Simulation summary

Compound & Symmetry & Theory & Mixing enthalpy with respect to Cm Ga2AlPTe3 and Cm In2AlPTe3 [meV atom⁻¹] \\
\hline
InGaAlPTe3 & Cm & DFT (LDA) & 0.284 \\